DFT results

Sn1 Zr2 (space group P63/mmc) was studied in r2SCAN meta-GGA, where its energy above the convex hull of competing phases equals 30 meV atom⁻¹ and its density of states at the Fermi level equals 0.24 per eV per atom.
AlCl3 (space group P63/mmc) was studied in HSE06 hybrid DFT, where its theoretical Eg equals 5.33 eV.
Cl3 Ge2 I1 (space group Pm) was studied in r2SCAN+rVV10 with independent particles and HSE06's gap, at 589 nm, where its optical birefringence at λ = 589 nm (provided ħω is below the direct bandgap) equals 0.358 and its sub-direct-gap refractive index n(589 nm) equals 2.36.
Dy2 In1 Tl5 (space group I4/mmm) was studied in r2SCAN meta-GGA, where its mass density equals 11.68 g/cm^3, its energy above the convex hull of competing phases equals 0 meV atom⁻¹ and its density of states at the Fermi level equals 0.44 per eV per atom.
Within r2SCAN+rVV10, P1 Ta4 Te4 (space group Pbam) is found to have a total magnetic moment per atom of 0.00 μB per atom.
Within r2SCAN meta-GGA, potassium cyanate (space group R3m) is found to have a V/N of 19.8 Å^3/atom.
La2Ga2I (space group P-6m2) was studied in r2SCAN meta-GGA, where its mass density equals 6.36 g/cm^3, its energy above the convex hull of competing phases equals 11 meV atom⁻¹, its cohesive energy equals 4.05 eV atom⁻¹ and its density of states at the Fermi level equals 0.48 per eV per atom.
Within HSE06, of the electrons alone, at long wavelengths, Al1 Ga1 Pd2 Ta2 (space group P-4m2) is found to have a birefringence Δn of 0.013 and a refractive index n of 4.750.
Re1 Tc2 Ti1 (space group I4/mmm) was studied in linear response in PBEsol, where its total EPC strength equals 0.91.
Within r2SCAN meta-GGA, Na2 O6 Se2 Zn1 (space group R-3) is found to have a total magnetic moment per atom of 0.00 μB per atom.
rock salt cesium chloride (space group Fm-3m) was studied in r2SCAN meta-GGA, where its mass density equals 3.25 g/cm^3 and its cohesive energy equals 3.23 eV atom⁻¹. When CsCl (Fm-3m) is measured, the density is 3.23 g/cm³ (halite type, high-temperature phase). When CsCl (Pm-3m) is measured, the cohesive energy is 3.36 eV per atom (enthalpy of atomization).
Within r2SCAN+rVV10, Br5 Ga1 Sn2 (space group P21/c) is found to have a V/N of 30.4 Å^3/atom.